Simulation summary

GGA-PBEsol gives trigonal NbSi<sub>5</sub>C<sub>6</sub> (P3m1, #156) ((0001)-plane biaxial strain: +0.8%) a cell parameter a of 3.141 Å, a cell length c of 15.61 Å, a ρ of 3.803 g/cm^3, an average nearest-neighbor distance ⟨d<sub>NN</sub>⟩ of 1.915 Å, a min. Si–1NN distance of 1.893 Å and a distance from silicon to the furthest atom in its first coordination sphere of 1.922 Å.
GGA-PBE gives orthorhombic ordered Sc<sub>0.6</sub>Al<sub>0.2</sub>Ga<sub>0.2</sub>N (Imm2, #44) ((010)-plane biaxial strain: +2.25%) a cell parameter a of 3.160 Å, a b-axis length of 4.388 Å, a cell length c of 15.69 Å, a ρ of 4.605 g/cm^3, an average nearest-neighbor distance ⟨d<sub>NN</sub>⟩ of 2.164 Å and a min. Ga–1NN distance of 2.140 Å.